{"formula": "rhombohedral CN₂OY₄", "sg": "R-3m, no. 166", "xc": "r²SCAN", "calculated band gap [eV]": 0.3}
{"formula": "lithiated spinel LCO", "xc": "r²SCAN+U", "net moment [μB/atom]": 0.0}
{"formula": "tetragonal Hg₂In₄Sn₃", "sg": "I4/mmm, no. 139", "case": "(118) surface", "xc": "r²SCAN", "work function [eV]": 4.1}
{"formula": "rhombohedral AlGaO₃", "sg": "R3c, no. 161", "xc": "r²SCAN, without spin-orbit coupling, over all directions", "mean electron mass [m_e]": 0.36}
{"formula": "orthorhombic CuPS", "sg": "Pnma, no. 62", "case": "(111) surface", "xc": "r²SCAN", "surface energy [J/m2]": 0.6}
{"formula": "monoclinic CGa₃N₃Si", "sg": "Pm, no. 6", "xc": "r²SCAN", "lattice thermal conductivity along a at 300 K by the Boltzmann equation in r2SCAN [W/(m K)]": 121.74, "lattice thermal conductivity along b at 300 K by the Boltzmann equation in r2SCAN [W/(m K)]": 152.75, "lattice thermal conductivity along c at 300 K by the Boltzmann equation in r2SCAN [W/(m K)]": 125.27, "free path beyond which half of the heat is carried at 300 K by the Boltzmann equation in r2SCAN [nm]": 810.0, "mean lattice thermal conductivity with one isotope of each element at 300 K by the Boltzmann equation in r2SCAN [W/(m K)]": 142.80, "share of the heat-carrying phonons' scattering that is by four-phonon collisions at 300 K by the Boltzmann equation in r2SCAN [%]": 2.8}
{"formula": "trigonal Al₂O₉Rh₄", "sg": "P-3c1, no. 165", "xc": "HSE06", "volume [Å³/atom]": 10}
{"formula": "tetragonal Ca₉Mg₂Si₂Te₇", "sg": "I4/mmm, no. 139", "xc": "HSE06", "calculated band gap [eV]": 0.5}
{"formula": "tetragonal As₂GeKMn₄", "sg": "P4/mmm, no. 123", "xc": "r²SCAN", "largest atomic moment [μB]": 3.86, "magnetisation [T]": 0.00, "size of the spin polarisation at Fermi level [%]": 0.00, "lead of parallel spins over the best other order [meV per magnetic atom]": -229}
{"formula": "Li2Nb5Pd", "sg": "P4/nmm", "xc": "PBEsol with the coupling to phonons", "Sommerfeld coefficient γ [mJ/(mol K²)]": 31.65}
{"formula": "monoclinic B₅C₅Na₄", "sg": "C2/m, no. 12", "xc": "r²SCAN", "shear modulus [GPa]": 76, "Young's modulus [GPa]": 191}
{"formula": "rhombohedral calcium zirconium oxide", "sg": "R-3, no. 148", "xc": "r²SCAN", "bulk modulus [GPa]": 138, "experiment": "CaZrO3 (GdFeO3-type perovskite, Pnma): bulk modulus = 154 GPa (isothermal, from high-pressure compression)"}
{"formula": "tetragonal In₄S₅", "sg": "I4/m, no. 87", "xc": "r²SCAN+rVV10", "shear modulus [GPa]": 34, "Young's modulus [GPa]": 87}
{"formula": "tetragonal Co₂CsP₂", "sg": "I4/mmm, no. 139", "case": "(001) surface", "xc": "r²SCAN", "work function [eV]": 1.5}
{"formula": "rhombohedral C₃NNb₂Ti₂", "sg": "R-3m, no. 166", "xc": "r²SCAN", "bulk modulus [GPa]": 293}
{"formula": "cubic BiIrSe", "sg": "P2₁3, no. 198", "xc": "r²SCAN", "density [g/cm³]": 12.49, "energy above competing phases [meV/atom]": -73, "cohesive energy [eV/atom]": 4.30, "experiment": "density = 12.82 g/cm³ (pyrite type, 298 K, ordered, X-ray density)"}